{"formula": "beta-Si3N4", "sg": "P63/m", "case": "Ir on Si's site, with the pure elements as reservoirs", "xc": "DFT-HSE06", "remark": "an unsure finite-size correction; a hybrid suits this metal reservoir poorly; not checked against measurements", "formation energy in the -5 charge state with the Fermi level at the valence band maximum [eV]": 27.90}
{"formula": "GaAl7N8", "sg": "Cm", "case": "interstitial C, an ordered alloy, with the pure elements as reservoirs", "xc": "DFT-HSE06", "remark": "a lower state may be missing; not checked against measurements", "formation energy in the -1 charge state with the Fermi level at the valence band maximum [eV]": 10.22, "formation energy in the -2 charge state with the Fermi level at the valence band maximum [eV]": 14.62}
{"formula": "3C-SiC", "sg": "F-43m", "case": "K on Si's site, in the growth that favours it most, with chemical potentials relative to the elements of 0 eV for K and -0.53 eV for Si", "xc": "r2SCAN with HSE06 band edges", "remark": "not converged with the cell's size; not checked against measurements", "formation energy in the +1 charge state with the Fermi level at the valence band maximum [eV]": 7.70, "formation energy in the 0 charge state with the Fermi level at the valence band maximum [eV]": 9.20, "formation energy in the -1 charge state with the Fermi level at the valence band maximum [eV]": 11.24, "formation energy in the -2 charge state with the Fermi level at the valence band maximum [eV]": 13.84, "ΔH_f (E_F = E_VBM + E_g/2) [eV]": 8.81}
{"formula": "lead zirconate titanate 50/50", "sg": "R3m, #160", "case": "Sn at the Pb position (Sn_Pb), site 3a, first shell 9 × O at 2.77 Å on average, in the dopant's best-case growth limit, with Sn at -0.8 eV and Pb at 0 eV versus their elemental reference phases", "xc": "r2SCAN with HSE06 band edges", "remark": "not checked against measurements", "formation energy in the +2 charge state with the Fermi level at the valence band maximum [eV]": -1.58, "formation energy in the +1 charge state with the Fermi level at the valence band maximum [eV]": 0.12, "formation energy in the 0 charge state with the Fermi level at the valence band maximum [eV]": 1.12, "ΔH_f (E_F = E_VBM + E_g/2) [eV]": 1.12}
{"formula": "rhombohedral YOF", "sg": "R-3m", "case": "C on O's site, in the growth that favours it most, with chemical potentials relative to the elements of -0.14 eV for C and -5.94 eV for O", "xc": "r2SCAN with HSE06 band edges", "remark": "an unsure finite-size correction; not checked against measurements", "formation energy in the +6 charge state with the Fermi level at the valence band maximum [eV]": -12.00, "formation energy in the +4 charge state with the Fermi level at the valence band maximum [eV]": -8.07}
{"formula": "aluminium antimonide", "case": "Ga at the Al position (Ga_Al), growth conditions chosen to minimise the dopant's formation energy, chemical potentials of -0.41 eV (Ga) and -0.48 eV (Al) referenced to the elements", "xc": "r2SCAN+rVV10 with HSE06 band edges", "remark": "the defect may not keep this charge in a larger cell; not checked against measurements", "formation energy in the -1 charge state with the Fermi level at the valence band maximum [eV]": 2.15}
{"formula": "rutile SnO2", "sg": "P42/mnm", "case": "interstitial Ta, in the growth that favours it most, with chemical potentials relative to the elements of -3.92 eV for Ta", "xc": "r2SCAN with HSE06 band edges", "remark": "a lower state may be missing; an unsure finite-size correction; not checked against measurements", "formation energy in the +5 charge state with the Fermi level at the valence band maximum [eV]": -7.23, "formation energy in the +4 charge state with the Fermi level at the valence band maximum [eV]": -4.85, "formation energy in the +3 charge state with the Fermi level at the valence band maximum [eV]": -2.91, "ΔH_f (E_F = E_VBM + E_g/2) [eV]": -0.10}
{"formula": "cubic cadmium(II) sulfide", "sg": "F-43m, #216", "case": "Y at the Cd position (Y_Cd), growth conditions chosen to minimise the dopant's formation energy, chemical potentials of -3.62 eV (Y) and 0 eV (Cd) referenced to the elements", "xc": "r2SCAN with HSE06 band edges + a hydrogenic model with r2SCAN's band mass", "remark": "not checked against measurements", "formation energy in the 0 charge state with the Fermi level at the valence band maximum [eV]": 1.16}
{"formula": "disilicon dinitride oxide", "sg": "Cmc2_1, #36", "case": "Mo interstitial (Mo_i), under the most favourable growth conditions for the dopant, Δμ_Mo = 0 eV relative to the elemental phase", "xc": "r2SCAN with HSE06 band edges", "remark": "a lower state may be missing; an unsure finite-size correction; not checked against measurements", "formation energy in the +4 charge state with the Fermi level at the valence band maximum [eV]": -0.40, "formation energy in the +3 charge state with the Fermi level at the valence band maximum [eV]": -1.16, "formation energy in the +2 charge state with the Fermi level at the valence band maximum [eV]": -0.25, "formation energy in the -3 charge state with the Fermi level at the valence band maximum [eV]": 21.82, "formation energy in the -4 charge state with the Fermi level at the valence band maximum [eV]": 28.49}
{"formula": "m-hafnium dioxide", "case": "Ni at the Hf position (Ni_Hf), growth conditions chosen to minimise the dopant's formation energy, chemical potentials of -1.31 eV (Ni) and -9.21 eV (Hf) referenced to the elements", "xc": "r2SCAN with HSE06 band edges", "remark": "not checked against measurements", "formation energy in the +2 charge state with the Fermi level at the valence band maximum [eV]": 1.51, "formation energy in the +1 charge state with the Fermi level at the valence band maximum [eV]": 2.60, "formation energy in the 0 charge state with the Fermi level at the valence band maximum [eV]": 2.94, "formation energy in the -1 charge state with the Fermi level at the valence band maximum [eV]": 4.36, "formation energy in the -2 charge state with the Fermi level at the valence band maximum [eV]": 6.19, "formation energy in the -3 charge state with the Fermi level at the valence band maximum [eV]": 11.26}
{"formula": "zinc telluride", "case": "Mg interstitial (Mg_i), under the most favourable growth conditions for the dopant, Δμ_Mg = -0.99 eV relative to the elemental phase", "xc": "r2SCAN+rVV10 with HSE06 band edges", "remark": "a lower state may be missing; the guest may have taken a host atom's site; not checked against measurements", "formation energy in the 0 charge state with the Fermi level at the valence band maximum [eV]": 2.35}
{"formula": "2H-molybdenum(IV) telluride", "sg": "P6_3/mmc, #194", "case": "Al at the Mo position (Al_Mo), growth conditions chosen to minimise the dopant's formation energy, chemical potentials of -1.28 eV (Al) and -0.86 eV (Mo) referenced to the elements", "xc": "r2SCAN+rVV10 with HSE06 band edges", "remark": "not converged with the cell's size; not checked against measurements", "formation energy in the +1 charge state with the Fermi level at the valence band maximum [eV]": 2.33}